Computed values

* low-density a-InGaZnO4 (ρ = 5.24 g/cm³), O atom (bonded to 1 In, 1 Ga and 1 Zn; 2.75 Å from the defect) at an O vacancy (charge +2; the missing O was bonded to 1 Ga and 2 Zn; nearest metals Zn at 1.9 Å, Zn at 2.0 Å, Ga at 2.2 Å, Zn at 3.3 Å and Ga at 3.5 Å): r²SCAN (remark: such values missed their lab check; a learned potential made the glass) ¹⁷O C_Q 5.94 MHz, quadrupole asymmetry parameter η 0.23
* amorphous phase of In-Ga-Zn-O with 3:1:2 cation stoichiometry, O atom (neighbours Ga at 1.88 Å (which has 5 O), Zn at 2.08 Å (5 O), In at 2.09 Å (5 O), Zn at 2.19 Å (5 O); 3.2 Å from the defect) at an O vacancy holding one H (charge +1; as H on metal; the missing O was bonded to 3 In; nearest metals In at 2.1 Å, In at 2.2 Å, In at 2.6 Å, Zn at 3.3 Å and Zn at 3.5 Å): r²SCAN (remark: such values missed their lab check; a learned potential made the glass) ¹⁷O C_Q 3.51 MHz, quadrupole asymmetry parameter η 0.77
* amorphous phase of In-Ga-Zn-O with 4:1:1 cation stoichiometry, O atom (bonded to 4 In; 2.64 Å from the defect) at interstitial H (charge -1; as H on metal; nearest metals Zn at 1.7 Å, In at 2.3 Å, In at 2.4 Å, In at 2.5 Å and In at 3.0 Å): HSE06 on r²SCAN geometries (remark: such values missed their lab check; a learned potential made the glass; usually not the lowest form at this charge; includes a lasting rearrangement of the glass) ¹⁷O C_Q -1.89 MHz